## Sn in place of one Si atom in the top plane of the Mo/Si-terminated tetragonal MoSi2(110) surface, Sn relaxes off the site
rev-vdW-DF2 results
height of Sn above the clean surface's top atoms: 1.21 Å
displacement of Sn from the lattice site: 1.21 Å
distance from Sn to the nearest Si: 2.87 Å
distance from Sn to the nearest Mo: 2.99 Å
Bader charge of Sn: 0.12 e
largest displacement of a host atom: 0.08 Å

## hydroxyl-covered (0001) face of alpha-Al2O3 bearing 15.3 bridged OH groups per square nanometre, C atom (in a molecule with no bond to the surface; bonded to 2 H and 2 C; one of 2 alike) of intact adsorbed butanal, adsorbed at an areal density of 0.73/nm²
r2SCAN ΔSCF on r2SCAN+rVV10 geometries results
remark: not checked against measurements
core-level C 1s binding-energy shift (relative to C bonded to 2 H and 2 C in gaseous butanal, a mean over 2 such atoms): -1.10 eV
initial-state part of the C 1s shift (relative to C bonded to 2 H and 2 C in gaseous butanal, a mean over 2 such atoms): -0.22 eV
final-state (screening) part of the C 1s shift (relative to C bonded to 2 H and 2 C in gaseous butanal, a mean over 2 such atoms): -0.88 eV

## cubic O3Sc2 [Ia-3, No. 206], Ar in an interstitial position, at the global minimum of its migration energy profile
HSE06 results
remark: not checked against measurements
relaxation volume (charge 0): 20.2 Å³

## wurtzite OZn, Si atom occupying a Zn lattice site adjacent to a Cu atom occupying a Zn lattice site, charge +1, C1 symmetry, local vibrational mode: the 3rd highest of 6
r2SCAN results
share of the mode's kinetic energy (on the defect's Si): 0.44
share of the mode's kinetic energy (on an O 1.67 Å from the defect's Si, the highest in share of 3 such): 0.30
share of the mode's kinetic energy (on an O 1.67 Å from the defect's Si, the 2nd highest in share of 3 such): 0.21
share of the mode's kinetic energy (on an O 1.67 Å from the defect's Si, the 3rd highest in share of 3 such): 0.02
angle of the motion from the c axis (for the defect's Si): 29 degrees

## H-terminated Ge(001)-(2×1), reaction SnCl2(g) + H* → SnHCl2* (insertion in a surface bond) at a surface Ge atom, 2.56 nm² supercell
HSE06-D3(BJ)//r2SCAN+rVV10 with a CCSD(T) cluster correction results
remark: not checked against measurements
adsorption energy before reaction (negative if bound): -0.80 eV
reaction energy (from the separated reactants to the product): -0.71 eV

## layered hexagonal (held flat) Al0.67Sc0.33N with Si on 8.33% of the cation sites and C on 8.33% of the anion sites, stress-free, one quasi-random Al28Sc16Si4C4N44 cell
r2SCAN+rVV10 results
volume per cation site: 21.84 Å³
c/a ratio: 1.268

## a-InGaZnO4, initially bare, with O swapped for 2 Cl at 0.9 nm⁻², recoil ejection of ZnCl from the surface, kick along the outward surface normal applied to ZnCl as a unit, bridging ligands included, 2 Zn-O, 1 Zn-Cl and 1 Cl-Zn surface bonds, Zn 1.37 Å beneath the topmost atom, 1.16 nm² supercell, T = 0 K
r2SCAN molecular dynamics results
remark: not checked against measurements; a weaker kick sends it skimming sideways, and might free it in the end; a learned potential made the glass; the threshold for a recoil of one of its atoms alone could be quite different
threshold recoil energy: 11.5 eV
ratio of the threshold recoil energy to the frozen-atom removal energy: 1.73

## CH3OH* on Rh(211) with C5H5 preadsorbed at 1.7 nm⁻², supercell area of 1.78 nm²
RPBE//rev-vdW-DF2 results
remark: the same calculation in rev-vdW-DF2 missed its lab check on clean surfaces; the search may have missed a lower arrangement of the layer; the clean surface's cell may differ in width
change in adsorption energy from the clean surface (positive if weaker): 0.25 eV

## a 4-layer stack of H-MoTe2 in AbA BaB AbA BaB stacking, sites lettered from the bottom, anions in capitals
rev-vdW-DF2 results
remark: not checked against measurements; sensitive to the choice of valence shells
interlayer binding energy (per interface): 24.06 meV/Å²

## a Si dangling bond (backed by one Ge, one O and one Si) near the interface of HfO2/SiO2 on Si0.75Ge0.25(001) strained to Si, 0.6 Å into the Si0.75Ge0.25 from interface 1, the upper (001) face of Si0.75Ge0.25 against SiO2, total charge -1, reaction: Si-H → bare Si + H in a nearby bond
HISS results
remark: one path at one site in one model; the bonds that change differ from those named; the same calculation in HSE06 missed its lab check
energy of the transition state relative to the neutral passivated site alone and an electron at the conduction edge of Si0.75Ge0.25: 2.80 eV
energy of the final state relative to the neutral passivated site alone and an electron at the conduction edge of Si0.75Ge0.25: 2.19 eV

## La2Si2O7 with an amorphous structure, reaction La-O + CH3OH → La-OCH3 + H-O of one molecule with one La-O bond, for a single typical 2.51 Å bond, target La 7-fold coordinated by O, leaving O attached to 1 Si and 2 La at 97° and 136° to the bond
r2SCAN+rVV10 results
remark: a learned potential made the glass
computed gap of the cell at Γ (before the molecule comes): 4.90 eV

## diamond(100)-(2×1), with one H on each dimer atom, after replacing 11.9 H per nm² by F, reaction H(surface) + HF(g) → F(surface) + H2(g), 1.01 nm² supercell
HSE06//r2SCAN+rVV10 results
remark: r2SCAN+rVV10 missed its lab check on metals
mean reaction energy (from zero up to this coverage): 1.10 eV
mean reaction energy (from 7.9 per nm² up to this coverage): 1.46 eV

## amorphous 2:3:1 indium-gallium-zinc oxide, O atom (bonded to 1 In, 1 Ga and 1 Zn; 2.89 Å from the defect) at an O vacancy holding one H (charge +1; as H on metal; the missing O was bonded to 1 In, 2 Ga and 1 Zn; nearest metals Ga at 1.8 Å, Zn at 2.2 Å, In at 2.4 Å, Ga at 3.1 Å and Zn at 3.5 Å)
HSE06 on r2SCAN geometries results
remark: such values missed their lab check; a learned potential made the glass; includes a lasting rearrangement of the glass
quadrupole coupling C_Q of ¹⁷O: 6.79 MHz

## 3C-SiC [F-43m], Mo on Si's site, 3C polytype, charge +1, spin 1/2, about D2d symmetry, nucleus: C with 4 Si at 1.87 to 1.89 Å, 4.77 Å from the atom with the most spin, mean of 8 alike
DD-PBE0 on HSE06 geometries results
isotropic ¹³C hyperfine coupling a: 2.96 MHz
axial ¹³C hyperfine coupling b (A∥ = a + 2b): 0.39 MHz
net spin on the atom (in its Voronoi cell): 0.003 electrons

## amorphous In-Zn mixed oxide with a molar In-to-Zn ratio of 2:1, In atom (bonded to 6 O; 3.71 Å from the defect) at interstitial H (charge -1; as a hydroxyl; nearest metals In at 2.2 Å, In at 2.5 Å, Zn at 2.5 Å, In at 2.9 Å and Zn at 3.2 Å)
r2SCAN results
remark: such values missed their lab check, which had only other elements; a learned potential made the glass; it may ionize in a larger cell; metals trap two of the electrons, and in HSE06 such forms are almost never as stable as charge +1
quadrupole coupling C_Q of ¹¹⁵In: 67 MHz
field-gradient asymmetry η: 0.88

## alpha-GaN, Zn atom occupying a Ga lattice site adjacent to a Mg atom occupying a Ga lattice site, charge state -1, total spin 1/2, approximate point group C1
HSE06 results
net spin on all the Ga atoms: -0.02 electrons
net spin on all the Mg atoms: 0.01 electrons
net spin on all the N atoms: 0.96 electrons
net spin on all the Zn atoms: 0.04 electrons

## amorphous In-Ga mixed oxide with a molar In-to-Ga ratio of 2:1, Ga atom (neighbours O at 1.90, 1.90, 1.90 and 1.95 Å; H at 1.72 Å; nearest metal Ga at 2.98 Å; 1.72 Å from the defect) at interstitial H (charge -1; as H on metal; nearest metals Ga at 1.7 Å, In at 1.9 Å, In at 2.9 Å, In at 3.2 Å and Ga at 3.6 Å)
HSE06 ΔSCF on r2SCAN geometries results
remark: not checked against measurements; a learned potential made the glass; usually not the lowest form at this charge; without the cell's charged background, about 0.2 eV higher per unit of positive charge
core-level Ga 2p binding-energy shift (relative to its element's mean in the defect-free film): -0.08 eV

## fluorite CaF2, Na atom occupying a Ca lattice site, net magnetization 2 μB (q = +1), 1 μB (q = 0)
HISS results
remark: such values missed their lab check
effective phonon energy (charge +1, along the +1/0 configuration coordinate): 45 meV
relaxation energy (charge 0, from the geometry of charge +1): 3.54 eV
Huang Rhys factor (charge 0, from the geometry of charge +1): 97
effective phonon energy (charge 0, along the +1/0 configuration coordinate): 34 meV

## reaction Ru(EtCp)2* → Ru(cyclo[C(CHCH3)CHCHCHCH])(EtCp)* + H* on Al-terminated RuAl(100) precovered with 13.6 H per nm², supercell area of 1.61 nm²
RPBE//rev-vdW-DF2 results
remark: it binds differently on the clean surface
energy of the transition state less that on the clean surface, both relative to the gas: -0.47 eV

## gaseous Mo(CO)4(py), name: tetracarbonyl(pyridine)molybdenum
ωB97X-D3(BJ) results
Hirshfeld charge on the Mo atom: 0.27 e
least positive Hirshfeld charge on one carbonyl ligand: -0.18 e
most positive Hirshfeld charge on one carbonyl ligand: -0.09 e
Hirshfeld charge on the pyridine ligand: 0.23 e

## subsurface interstitial H under the ferromagnetic Ni(100) surface, most stable subsurface site at depths of 2.15 to 4.3 Å, 1.8 H per nm²
BEEF-vdW on rescaled rev-vdW-DF2 geometries results
absorption energy (H taken from gaseous ½ H2, negative if exothermic): 0.29 eV

## CH3CH(CH3)OH(ads) → CH3CH(CH2)OH(ads) + H(ads) on acetylacetonate-covered Ir(111) (3.1 ligands/nm²), 1.61 nm² cell, acac: acetylacetonate
harmonic transition-state theory on optB88-vdW//rev-vdW-DF2 results
remark: the same calculation in rev-vdW-DF2 missed its lab check on clean surfaces' barriers; the layer has a lower arrangement that the search missed; the layer rearranges into a higher form than its reference, and a lower one may exist; the search may have missed a lower arrangement of the layer; may be too fast, as any rise to the separated fragments isn't counted
log10 of the forward rate constant in s⁻¹ (200 °C): -2.1
log10 of the forward rate constant in s⁻¹ (300 °C): 0.4
log10 of the forward rate constant in s⁻¹ (400 °C): 2.1
log10 of the reaction probability per collision from the gas (300 °C, if the layer doesn't block it): -13.4

## CuCl(110), ligand transfer Cl* + Ga(CH3)3 → CH3* + GaCl(CH3)2, which hands CH3 to a top Cu atom (originally bonded to 3 Cl), 1.60 nm² cell
HSE06-D3(BJ)//r2SCAN+rVV10 results
remark: r2SCAN+rVV10 missed its lab check on barriers; a higher saddle may lie on the way; a lower path may exist; other bonds change too; the product has a lower form; the whole slab distorted, so it may not be the real surface
overall barrier (largest rise from any state to a later one, desorption included): 1.99 eV

## amorphous 5:1:3 indium-gallium-zinc oxide, O atom (bonded to 2 In and 2 Zn; 3.28 Å from the defect) at an O vacancy (charge +2; the missing O was bonded to 1 In, 1 Ga and 1 Zn; nearest metals Ga at 1.8 Å, Zn at 2.1 Å, In at 2.4 Å, Zn at 3.3 Å and In at 3.4 Å)
LAK on r2SCAN geometries results
remark: such values missed their lab check; a learned potential made the glass
quadrupole coupling C_Q of ¹⁷O: 3.03 MHz

## an interstitial O2 molecule in amorphous In-Ga-Zn oxide (In:Ga:Zn = 1:1:2), mean over sites beside voids
HISS results
remark: a learned potential made the glass; not checked against measurements; it may sooner change its charge at most sites; a lower hop is often missed; one hop doesn't show how mobile it is; the sites that gave a value needn't be typical
lowest single-hop barrier (charge 0, O2 moves to another place): 1.88 eV

## amorphous In-Ga mixed oxide with a molar In-to-Ga ratio of 1:2, O atom (of a hydroxyl; neighbours Ga at 1.87 Å (which has 4 O), In at 2.17 Å (6 O); H at 1.016 Å; 1.02 Å from the defect) at interstitial H (charge +1; as a hydroxyl; nearest metals Ga at 2.3 Å, In at 2.5 Å, Ga at 2.7 Å, Ga at 2.8 Å and In at 3.1 Å), 1 eV broadening, energies calibrated against the measured ZnO peak
r2SCAN with a full core hole results
remark: not checked against measurements; a learned potential made the glass
peak cross-section of the O K-edge absorption (1st of 2 peaks): 0.75 Mb
peak cross-section of the O K-edge absorption (2nd of 2 peaks): 1.54 Mb

## Zn on Sn's site beside a vacancy of S in free-standing monolayer 1T-SnS2
rev-vdW-DF2 results
remark: a lower bound, as the guest's own compounds aren't counted; not checked against measurements
formation energy when neutral (Sn-rich, with Zn from hcp Zn): 0.68 eV
formation energy when neutral (S-rich, with Zn from hcp Zn): 0.12 eV

## the gas-phase protolysis PtCl2(CO)2 + HBr → PtBrCl(CO)2 + HCl
ωB97M-V//ωB97X-D3(BJ) results
remark: this method missed its lab check on transition metals' reaction enthalpies
reaction enthalpy at 298 K: -20.7 kJ/mol
Gibbs energy of reaction at 100 °C and 1 bar: -22.0 kJ/mol
Gibbs energy of reaction at 200 °C and 1 bar: -22.2 kJ/mol
Gibbs energy of reaction at 300 °C and 1 bar: -22.3 kJ/mol
Gibbs energy of reaction at 400 °C and 1 bar: -22.5 kJ/mol

## α-quartz O2Si [P3221, No. 154], S atom occupying an O lattice site adjacent to a B atom occupying a Si lattice site, charge +2, spin 1/2, about C1 symmetry, nucleus: O with 2 Si at 1.62 Å, 2.83 Å from the atom with the most spin
DD-PBE0 on HSE06 geometries results
isotropic ¹⁷O hyperfine coupling a: -15.6 MHz
axial ¹⁷O hyperfine coupling b (A∥ = a + 2b): -4.21 MHz
quadrupole coupling eQVzz/h of ¹⁷O: -5.30 MHz
net spin on the atom (in its Voronoi cell): 0.028 electrons

## rhombohedral AlLaO3 [R-3c, No. 167], H in an interstitial position adjacent to a Sr atom occupying a La lattice site, charge 0, atom: O with 1 H at 0.99 Å, 2 Al at 1.96 to 2.06 Å, 3 La at 2.56 to 2.96 Å and 1 Sr at 2.87 Å, 1.0 Å from the defect
PBEsol ΔSCF on r2SCAN geometries results
remark: such values missed their lab check
core-level O 1s binding-energy shift (relative to the perfect crystal): 2.14 eV

## Mo_Zn-doped MgZnO2 (Pmc21) at 12.5% site fraction, 2.6×10²¹ Mo/cm³, ordered alloy, periodic array of neutral dopants, at the undoped r2SCAN lattice, third-lowest competing form, site symmetry m
r2SCAN results
remark: not checked against measurements
energy relative to the preferred form with site symmetry m: 0.14 eV
mean nearest-neighbor distance of Mo: 2.127 Å
shortest nearest-neighbor distance of Mo: 2.019 Å
longest nearest-neighbor distance of Mo: 2.214 Å
displacement of Mo from the lattice site: 0.30 Å
magnetic moment per dopant: 3.9 μB

## β-Si3N4(0001) with 6.0 × 10^14 cm⁻² NH2 and 6.0 × 10^14 cm⁻² NH, etch step (*N)2(*NH)SiF + HF(g) → (*N)(*NH)SiF2 + *NH (HF breaking the Si-N back bond (to *N)), 1.50 nm² supercell
RPBE//r2SCAN+rVV10 results
remark: r2SCAN+rVV10 missed its lab check on barriers
activation barrier (from the adsorbed state): 1.44 eV
transition-state energy (relative to the separated reactants): 1.05 eV
reverse barrier: 0.16 eV